Calculated properties

1. (101) surface of α-cristobalite SiO2 with a single-silanol density of 4.9 nm⁻², C atom (in a molecule with no bond to the surface; bonded to 3 H and N; one of 3 alike) of intact adsorbed AlH3(NMe3), coverage = 0.61/nm2: r²SCAN ΔSCF on r²SCAN+rVV10 geometries (remark: not checked against measurements) core-level C 1s binding-energy shift (relative to C bonded to 3 H and N in gaseous AlH3(NMe3)) -0.03 eV, initial-state part of the C 1s shift (relative to C bonded to 3 H and N in gaseous AlH3(NMe3)) 0.58 eV, final-state (screening) part of the C 1s shift (relative to C bonded to 3 H and N in gaseous AlH3(NMe3)) -0.61 eV
2. adsorbate-free Al(111), C atom (in C5H5; bonded to H and 2 C, and to Al of the surface) of the adsorbed product of the step RuCp2 → Ru(C5H5)* + C5H5*, coverage = 0.91/nm2: RPBE ΔSCF on r²SCAN+rVV10 geometries (remark: not checked against measurements; the product may have lower forms) C 1s CLS (reference: C bonded to H, 2 C and Ru in RuCp2 gas, adsorbate-free surface WF added) -1.82 eV
3. monoclinic ZrO2(-111) hydroxylated to 4.5 bridged OH groups/nm², C atom (bonded to 3 H and C; C-C 1.54 Å; one of 2 alike) of intact adsorbed AlEt3, coverage = 0.75/nm2: PBEsol ΔSCF on r²SCAN+rVV10 geometries (remark: not checked against measurements; a bond of the surface opens) C 1s binding energy shift relative to C bonded to 3 H and C in gas-phase AlEt3 -1.25 eV
4. clean cubic TaN(100) in a distorted geometry, C atom (bonded to O and 2 C, and to Ta of the surface) of intact adsorbed acetone, coverage = 0.65/nm2: PBEsol ΔSCF on r²SCAN+rVV10 geometries (remark: not checked against measurements; the thin slab distorts; the surface is metastable, as it has a lower form; the slab is probably too thin, so it may be 0.4 eV off) core-level C 1s binding-energy shift (relative to C bonded to O and 2 C in gaseous acetone, after adding the adsorbate-free surface's work function) -5.10 eV
5. bare (010) β-Ga2O3, C atom (bonded to 3 H and N; one of 2 alike) of intact adsorbed SiMe3(NMe2), coverage = 0.73/nm2: r²SCAN ΔSCF on r²SCAN+rVV10 geometries (remark: not checked against measurements; the surface is metastable, as it has a lower form) C 1s core-level shift relative to C bonded to 3 H and one N in gas-phase SiMe3(NMe2) 0.44 eV, initial-state component of the C 1s chemical shift with respect to C with one N and 3 H neighbours in N,N-dimethyltrimethylsilylamine vapour 1.60 eV, C 1s final-state shift relative to C bonded to 3 H and N in gas-phase DMATMS -1.16 eV
6. gaseous acetaldehyde (MeCHO), C atom (bonded to 3 H and C), isolated, in vacuum: all-electron r²SCAN ΔSCF on r²SCAN+rVV10 geometries C 1s BE shift from C with 4 bonded H neighbors in CH4 vapor 0.62 eV
7. bare NiSi(010), in the setting Pnma, whose b is the shortest axis, C atom (bonded to 2 H, C and Zn, and to Ni of the surface) of intact adsorbed ZnEt2, coverage 0.44 per nm²: r²SCAN ΔSCF on r²SCAN+rVV10 geometries (remark: not checked against measurements; the thin slab distorts; the surface is metastable, as it has a lower form; at best metastable, as a reacted form is lower) core-level C 1s binding-energy shift (relative to C bonded to 2 H, C and Zn in gaseous ZnEt2, after adding the adsorbate-free surface's work function) -1.25 eV, initial-state part of the C 1s shift (relative to C bonded to 2 H, C and Zn in gaseous ZnEt2, after adding the adsorbate-free surface's work function) 1.43 eV, final-state (screening) part of the C 1s shift (relative to C bonded to 2 H, C and Zn in gaseous ZnEt2, after adding the adsorbate-free surface's work function) -2.68 eV
8. adsorbate-free Ru(0001), C atom (bonded to 3 H and Hf, and to 3 Ru of the surface) of intact adsorbed Hf(MeCp)2Me(OMe), coverage = 0.63/nm2: PBEsol ΔSCF on r²SCAN+rVV10 geometries (remark: not checked against measurements; partly dissociated, with a bond stretched by over 18%; at best metastable, as a reacted form is lower) core-level C 1s binding-energy shift (relative to C bonded to 3 H and Hf in gaseous Hf(MeCp)2Me(OMe), after adding the adsorbate-free surface's work function) 1.66 eV
9. OH-terminated amorphous Ta2O5 (4.7 OH nm⁻²), C atom (in C9H17N2Zr; bonded to 3 H and N; one of 4 alike) of the adsorbed product of the step O-H* + ZrCp(NMe2)3 → O-Zr(C5H5)(NMe2)2* + HNMe2, coverage = 0.79/nm2: r²SCAN ΔSCF on r²SCAN+rVV10 geometries (remark: not checked against measurements; one small patch, and a learned potential made the glass; the surface is metastable, as it has a lower form; the product may have lower forms) ΔBE(C 1s) relative to C bound to 3 H and N in CpZr(NMe2)3 vapor -0.20 eV, initial-state part of the C 1s shift (relative to C bonded to 3 H and N in gaseous ZrCp(NMe2)3) 0.46 eV, final-state (screening) part of the C 1s shift relative to C bonded to 3 H and N in gaseous ZrCp(NMe2)3 -0.66 eV
10. adsorbate-free W(110), C atom (bonded to H and 2 C, and to 3 W of the surface) of intact adsorbed (benzene)(1,3-cyclohexadiene)ruthenium, coverage = 0.88/nm2: PBEsol ΔSCF on r²SCAN+rVV10 geometries (remark: not checked against measurements; partly dissociated, with a bond stretched by over 18%) core-level C 1s binding-energy shift (relative to C bonded to H, 2 C and Ru in gaseous Ru(C6H6)(chd), a mean over 6 such atoms, after adding the adsorbate-free surface's work function) -0.60 eV
11. (-111)-oriented monoclinic HfO2 after surface hydroxylation (2.3 × 10¹⁴ terminal and 2.3 × 10¹⁴ bridging OH groups/cm²), C atom (in C10H14IrO4; bonded to 3 H and C; one of 4 alike) of the adsorbed product of the step O-H* + Ir(acac)3 → O-Ir(acac)2* + Hacac, coverage = 0.76/nm2: PBEsol ΔSCF on r²SCAN+rVV10 geometries (remark: not checked against measurements; the product may have lower forms) core-level C 1s binding-energy shift (relative to C bonded to 3 H and C in gaseous Ir(acac)3) -0.28 eV
12. bare Ge(100), with buckled dimers (p(2×2)), C atom (bonded to 3 H and N; one of 8 alike) of intact adsorbed Zr(NMe2)4, coverage 0.78 per nm²: PBEsol ΔSCF on r²SCAN+rVV10 geometries (remark: not checked against measurements) ΔE_B(C 1s) referenced to the mean of 8 C atoms bonded to 3 H and N in gas-phase TDMAZ -0.49 eV
13. β-Si3N4(0001) carrying 6.0 F nm⁻² and 6.0 NH nm⁻², C atom (bonded to 3 H and C; 1.6 Å above the adsorbate-free surface's top heavy atom) of intact adsorbed AlEt3, coverage = 0.67/nm2: r²SCAN ΔSCF on r²SCAN+rVV10 geometries (remark: not checked against measurements; at best metastable, as a reacted form is lower) C 1s binding energy shift relative to C bonded to 3 H and C in gas-phase AlEt3 -0.98 eV, initial-state contribution to the C 1s core-level shift relative to C bonded to 3 H and C in gaseous AlEt3 0.10 eV, screening-induced part of the C 1s core-level shift relative to the C bonded to 3 H and C in free Al(C2H5)3 molecules -1.08 eV
14. pristine MgO (100) facet, C atom (in a molecule with no bond to the surface; bonded to 3 C and Ru; one of 2 alike) of intact adsorbed Ru(EtCp)2, coverage = 0.71/nm2: PBEsol ΔSCF on r²SCAN+rVV10 geometries (remark: not checked against measurements) core-level C 1s binding-energy shift (relative to C bonded to 3 C and Ru in gaseous Ru(EtCp)2) -0.70 eV
15. Cl–Si(111) (one Si–Cl bond per top-layer atom), C atom (in CF2; bonded to 2 F, and to Cl and Si of the surface) of reacted CF2 (turned into CClF2 (with Cl from the slab, on Si)), coverage = 0.87/nm2: PBEsol ΔSCF on r²SCAN+rVV10 geometries (remark: not checked against measurements; other products may be lower) C 1s BE shift from C with 2 bonded F neighbors in CF2 vapor -3.37 eV
16. pristine AlN (10-10) facet, C atom (in C2H6N; bonded to 3 H and N; C-N 1.47 Å) of the adsorbed product of the step Hf(NMe2)4 → Hf(NMe2)3* + NMe2*, coverage = 1.08/nm2: r²SCAN ΔSCF on r²SCAN+rVV10 geometries (remark: not checked against measurements; the product may have lower forms) C 1s core-level shift (CLS) vs. C bonded to 3 H and N in gas-phase TDMAH, averaged over 8 such atoms -0.95 eV, initial-state contribution to the C 1s core-level binding-energy shift relative to C bonded to 3 H and N in gaseous Hf(NMe2)4, averaged over 8 such atoms 0.27 eV, final-state (screening) contribution to the C 1s core-level shift relative to C bonded to 3 H and N in gaseous Hf(NMe2)4, a mean over 8 such atoms -1.22 eV
17. adsorbate-free Cu(111), C atom (bonded to H and 2 C, and to Cu of the surface; one of 2 alike) of intact adsorbed ScCp3, coverage = 1.14/nm2: r²SCAN ΔSCF on r²SCAN+rVV10 geometries (remark: not checked against measurements; partly dissociated, with a bond stretched by over 18%) core-level C 1s binding-energy shift (relative to C bonded to H, 2 C and Sc in gaseous ScCp3, after adding the adsorbate-free surface's work function) -0.53 eV, initial-state part of the C 1s shift (relative to C bonded to H, 2 C and Sc in gaseous ScCp3, after adding the adsorbate-free surface's work function) 1.72 eV, final-state (screening) part of the C 1s shift (relative to C bonded to H, 2 C and Sc in gaseous ScCp3, after adding the adsorbate-free surface's work function) -2.25 eV
18. adsorbate-free Mo(110), C atom (in CH3; bonded to 3 H, and to 3 Mo of the surface) of reacted ZnMe2 (split into CH3Zn (on Mo) and CH3 (on Mo)), coverage = 0.89/nm2: r²SCAN ΔSCF on r²SCAN+rVV10 geometries (remark: not checked against measurements; other products may be lower) ΔBE C 1s + φ (ref. C bonded to 3 H and Zn in gaseous ZnMe2, φ of the adsorbate-free surface) -0.75 eV, initial-state part of the C 1s shift (relative to C bonded to 3 H and Zn in gaseous ZnMe2, after adding the adsorbate-free surface's work function) 2.34 eV, final-state (screening) part of the C 1s shift (relative to C bonded to 3 H and Zn in gaseous ZnMe2, after adding the adsorbate-free surface's work function) -3.09 eV
19. amorphous Al2O3 with 7.2 OH per nm², C atom (in a molecule with no bond to the surface; bonded to 2 F and 2 C; one of 4 alike) of intact adsorbed octafluorocyclobutane, coverage 0.90 per nm²: r²SCAN ΔSCF on r²SCAN+rVV10 geometries (remark: not checked against measurements; one small patch, and a learned potential made the glass; the surface is metastable, as it has a lower form; a bond of the surface opens) core-level C 1s binding-energy shift (relative to C bonded to 2 F and 2 C in gaseous C4F8) -0.90 eV, initial-state part of the C 1s shift (relative to C bonded to 2 F and 2 C in gaseous C4F8) -0.16 eV, final-state (screening) part of the C 1s shift (relative to C bonded to 2 F and 2 C in gaseous C4F8) -0.74 eV
20. adsorbate-free Co(0001), C atom (in C5H5Co; bonded to H, 2 C and Co; one of 5 alike) of the adsorbed product of the step Co(C5H5)(CO)* → Co(C5H5)* + CO* (earlier: CoCp(CO)2 dissociates at its bond to CO), coverage = 1.19/nm2: PBEsol ΔSCF on r²SCAN+rVV10 geometries (remark: not checked against measurements; the product may have lower forms) core-level C 1s binding-energy shift (relative to C bonded to H, 2 C and Co in gaseous CoCp(CO)2, after adding the adsorbate-free surface's work function) -1.94 eV
21. h-BN, oxygen–carbon defect pair (O_N–C_B), at the measured lattice, charge 0, atom: C with 2 N at 1.40 Å, part of the defect: r²SCAN ΔSCF (remark: such values missed their lab check) C 1s core-level binding energy shift relative to substitutional C on the N site in charge state -1 5.90 eV, initial-state component of the C 1s XPS chemical shift, referenced to carbon substituting for nitrogen in the -1 charge state 5.93 eV, final-state contribution to the C 1s core-level shift relative to C on the N site in charge state -1 -0.03 eV
22. atomistic model 4 of SiO2 on the basal planes of 4H-SiC, C atom (bonded to 1 H at 1.08 Å, 1 C at 1.55 Å and 2 Si at 1.85 to 1.93 Å; 1.2 Å from the defect's centre; 1.5 Å into the 4H-SiC from the interface at the Si face (0001) of 4H-SiC) at a regular C-C bond with added 2 F (charge 0; 0.4 Å into the 4H-SiC from the interface at the Si face (0001) of 4H-SiC) in a stack: PBEsol ΔSCF on HSE06 geometries (remark: atoms' shifts narrowly missed their lab check; one small model of the interface; a bond of the stack has broken; the named bond stays whole, and another breaks) C 1s CLS vs. the same atom with the defect absent -0.32 eV, initial-state component of the C 1s CLS vs. the same atom in the defect-free cell -0.63 eV, final-state relaxation contribution to the C 1s BE shift vs. the same atom with no defect 0.31 eV
23. bare rutile TiO2(110), C atom (in C3H9Si; bonded to 3 H and Si; C-Si 1.87 Å) of the adsorbed product of the step SiMe3(NMe2) → SiMe3* + NMe2*, coverage 0.87 per nm²: HSE06 ΔSCF on r²SCAN+rVV10 geometries (remark: not checked against measurements; the product may have lower forms) C 1s core-level shift relative to C bonded to 3 H and one Si in gas-phase SiMe3(NMe2) 0.15 eV
24. TiN(111), with a full layer of O in the places of the next N, and H on one O in three, C atom (in C2H6Al; bonded to 3 H and Al; C-Al 1.99 Å) of the adsorbed product of the step O-H* + AlMe3 → O-AlMe2* + CH4, coverage 1.08 per nm²: PBEsol ΔSCF on r²SCAN+rVV10 geometries (remark: not checked against measurements; an idealized termination; the product may have lower forms; the hole is probably overscreened in this small cell) ΔBE(C 1s) vs. C bonded to 3 H and Al in AlMe3(g) (adsorbate-free surface work function added) -1.91 eV
25. pristine InP (110) facet, C atom (bonded to 3 H and Si; one of 6 alike) of intact adsorbed SiMe3(NHSiMe3), coverage = 0.68/nm2: PBEsol ΔSCF on r²SCAN+rVV10 geometries (remark: not checked against measurements) core-level C 1s binding-energy shift (relative to C bonded to 3 H and Si in gaseous SiMe3(NHSiMe3)) -0.01 eV
26. pristine GaN (10-10) facet, C atom (bonded to H, 2 C and Ru; C-C 1.42 to 1.52 Å, C-Ru 2.23 Å; one of 2 alike) of intact adsorbed RuCp2, coverage = 1.01/nm2: HSE06 ΔSCF on r²SCAN+rVV10 geometries (remark: not checked against measurements; partly dissociated, with a bond stretched by over 18%) core-level C 1s binding-energy shift (relative to C bonded to H, 2 C and Ru in gaseous RuCp2) -1.32 eV
27. bare 4H-SiC(11-20), C atom (in C2H5; bonded to 3 H and C) of reacted ZnEt2 (split into C2H5Zn (on C and Si) and C2H5 (on Si)), coverage 0.93 per nm²: HSE06 ΔSCF on r²SCAN+rVV10 geometries (remark: not checked against measurements; other products may be lower) C 1s XPS binding-energy shift relative to C bonded to 3 H and C in gaseous diethylzinc (DEZ) -0.11 eV
28. hydroxylated (0001) surface of wurtzite ZnO with 5.6 bridging OH groups per nm², C atom (bonded to H and 2 C; one of 4 alike) of intact adsorbed HfCp(NMe2)3, coverage = 0.92/nm2: PBEsol ΔSCF on r²SCAN+rVV10 geometries (remark: not checked against measurements; the slab has an unscreened polarization field; partly dissociated, with a bond stretched by over 18%; a bond of the surface opens) C 1s binding energy shift relative to C bonded to H, 2 C and Hf in gas-phase HfCp(NMe2)3 -3.56 eV
29. uncovered (111) face of In2O3 in its bixbyite form, C atom (bonded to 3 H and C) of intact adsorbed acetic acid, coverage = 0.56/nm2: PBEsol ΔSCF on r²SCAN+rVV10 geometries (remark: not checked against measurements; at best metastable, as a reacted form is lower) C 1s core-level shift (CLS) from the line of C with bonds to 3 H and to C in gas-phase AcOH -2.36 eV
30. Si0.5Ge0.5(100) surface with OH bound to the Si atom and H to the Ge atom of each dimer, on alternating sides of the row, C atom (in C2H5; bonded to 2 H and C, and to Si of the surface) of reacted AlEt3 (split into C4H11AlO (with OH from the slab, with no bond to the surface) and C2H5 (on Si)), coverage = 0.82/nm2: HSE06 ΔSCF on r²SCAN+rVV10 geometries (remark: not checked against measurements; one random arrangement of the alloy; other products may be lower) ΔE_B(C 1s) with C bonded to 2 H, C and Al in gas-phase AlEt3 as zero -0.57 eV
31. hydroxylated rutile SnO2(110), with 4.7 terminal OH and 4.7 bridging OH per nm², C atom (in C2H3O2; bonded to 3 H and C) of the adsorbed product of the step OH* + AcOH → OAc* + H2O, coverage 0.78 per nm²: r²SCAN ΔSCF on r²SCAN+rVV10 geometries (remark: not checked against measurements; the product may have lower forms) C 1s core-level shift (CLS) from the line of C with bonds to 3 H and to C in gas-phase AcOH -1.32 eV, ΔBE_initial-state(C 1s) vs. C bonded to 3 H and C in AcOH(g) -0.15 eV, final-state contribution to the C 1s core-level shift relative to C bonded to 3 H and C in gas-phase AcOH -1.17 eV
32. Ir(111) surface with a 1/4 ML (2×2) oxygen overlayer in fcc hollow sites, C atom (in C7H9; bonded to H and 2 C; C-C 1.39 to 1.40 Å) of the adsorbed product of the step Ru(EtCp)2 → Ru(EtCp)* + EtCp*, coverage = 0.98/nm2: RPBE ΔSCF on r²SCAN+rVV10 geometries (remark: not checked against measurements; the product may have lower forms) core-level C 1s binding-energy shift (relative to C bonded to H, 2 C and Ru in gaseous Ru(EtCp)2, the lower in binding energy of 2 such, after adding the adsorbate-free surface's work function) -0.49 eV